DFT results

r2SCAN+rVV10 predicts that a wurtzite Al₀.₆₇Sc₀.₃₃N(0001) film sandwiched between two Pt(001) electrodes under short-circuit boundary conditions (8 cation planes thick, ordered alloy with zigzag chains of the rarer cation, fcc Pt strained to fit the film, abrupt single-domain model, at the interface that the polarization points away from) (remark: not checked against measurements; the electrode is strained by up to 5.8%) has an areal density of contacts from the film's N to the electrode's Pt of 10.9 per nm², a shortest length of contacts from the film's N to the electrode's Pt of 2.05 Å, a mean length of contacts from the film's N to the electrode's Pt of 2.11 Å, an areal density of contacts from the film's Sc to the electrode's Pt of 12.1 per nm², a shortest length of contacts from the film's Sc to the electrode's Pt of 2.73 Å and a mean length of contacts from the film's Sc to the electrode's Pt of 3.11 Å.
r2SCAN+rVV10 gives a wurtzite AlN(0001) film sandwiched between two Pt(001) electrodes under short-circuit boundary conditions (8 cation planes thick, fcc Pt strained to fit the film, abrupt single-domain model, at the interface that the polarization points away from) (remark: not checked against measurements) an areal density of contacts from the film's N to the electrode's Pt of 12.0 per nm², a shortest length of contacts from the film's N to the electrode's Pt of 2.07 Å, a mean length of contacts from the film's N to the electrode's Pt of 2.11 Å, an areal density of contacts from the film's Al to the electrode's Pt of 13.7 per nm², a shortest length of contacts from the film's Al to the electrode's Pt of 2.75 Å and a mean length of contacts from the film's Al to the electrode's Pt of 2.90 Å.
r2SCAN+rVV10 gives a wurtzite Ga₀.₆₇Sc₀.₃₃N(0001) film sandwiched between two Pt(111) electrodes under short-circuit boundary conditions (8 cation planes thick, ordered alloy with zigzag chains of the rarer cation, fcc Pt strained to fit the film, abrupt single-domain model, at the interface that the polarization points away from) (remark: not checked against measurements) an areal density of contacts from the film's N to the electrode's Pt of 10.6 per nm², a shortest length of contacts from the film's N to the electrode's Pt of 2.07 Å, a mean length of contacts from the film's N to the electrode's Pt of 2.09 Å, an areal density of contacts from the film's Sc to the electrode's Pt of 14.1 per nm², a shortest length of contacts from the film's Sc to the electrode's Pt of 2.67 Å and a mean length of contacts from the film's Sc to the electrode's Pt of 3.32 Å.